crystal, symmetry, functional, remark, result
YMgPt2Zn2 intermetallic, P-3m1, r²SCAN, -, reflectance (450 nm) 46 %; reflectance (550 nm) 63 %; reflectance (633 nm) 61 %; reflectance (650 nm) 61 %
Nb12Ga3Sn intermetallic, Pmmm, r²SCAN, -, interband ε2 (0.5 eV) 117; interband ε2 (0.75 eV) 64; interband ε2 (1 eV) 30; interband ε2 (1.25 eV) 33; interband ε2 (1.5 eV) 30; interband ε2 (2 eV) 28
MgFeAs (magnesium iron arsenide), P4/nmm, r²SCAN, -, mean Bader basin volume (Mg) 6.0 Å³; mean Bader basin volume (Fe) 13.6 Å³; mean Bader basin volume (As) 29.0 Å³
KHC4O4F2, Pbcm, HSE06, -, theoretical least direct gap 4.40 eV; theoretical band gap with spin-orbit coupling 4.38 eV
TiNbS4 (titanium niobium sulfide), P2/m, r2SCAN+rVV10, -, states at the Fermi level 0.38 per eV per atom
FeGaO3 (iron gallium oxide), P1, r2SCAN+U shifted to the HSE06 gap, -, onset of direct absorption at 1 per μm 3.81 eV; theoretical onset above band gap 0.24 eV; onset of direct absorption at 10 per μm 4.00 eV; direct absorption at 589 nm 0.00 per μm; efficiency of an ideal solar cell 0.5 μm thick by direct absorption 0.4 %
hexagonal RbNiF3, P63/mmc, r2SCAN+U, -, mean Bader charge (Rb) 0.91 e; mean Bader charge (Ni) 1.48 e; mean Bader charge (F) -0.80 e
Ba6RhPt2Ag intermetallic, R3, r²SCAN, -, states at the Fermi level per eV per atom of its element (Ba 5d) 0.59; states at the Fermi level per eV per atom of its element (Rh 4d) 0.15; states at the Fermi level per eV per atom of its element (Pt 5d) 0.063; states at the Fermi level per eV per atom of its element (Ag 4d) 0.016
Ba2Pd6ZnAs (barium palladium zinc arsenide), C2/m, r²SCAN, -, "electrons per atom (filled shells, Ba 5p) 6.0; band centre from the Fermi level (filled shells, Ba 5p) -13.48 eV; electrons per atom (filled shells, Pd 4d) 9.5; band centre from the Fermi level (filled shells, Pd 4d) -2.64 eV; electrons per atom (filled shells, Zn 3d) 10; band centre from the Fermi level (filled shells, Zn 3d) -7.03 eV"
Ti2GeH, I4/mcm, r²SCAN, -, "electrons per atom (filled shells, H 1s) 1.2; band centre from the Fermi level (filled shells, H 1s) -6.41 eV"
Ca2NiCu4Ga3, P-4m2, r²SCAN, "metallic, and in good metals electrons carry most of the heat", bulk over shear modulus 3.98; longitudinal sound speed 4.35 km/s; transverse sound speed 1.89 km/s; mean sound speed 2.13 km/s; Debye temperature 248 K; minimum lattice thermal conductivity 0.69 W/(m K)
Sr3Ce2HfAs6, C2/m, r2SCAN+rVV10, -, "electrons per atom (filled shells, Ce 5d) 2.3; electrons per atom (filled shells, Ce 4f) 1.0; band centre from the valence band top (filled shells, Ce 4f) -0.63 eV; electrons per atom (filled shells, Hf 5d) 2.7; electrons per atom (filled shells, As 4s) 1.6; band centre from the valence band top (filled shells, As 4s) -9.63 eV"